Computed values

DFT (r2SCAN) run on monoclinic Al₂As₄Ba₂Ca (space group C2/m) finished: bulk modulus = 45 GPa
PET-OMat-S (machine-learned potential) run on tetragonal Pt₃Ti₅ (space group P4/mmm) finished: bulk modulus = 157 GPa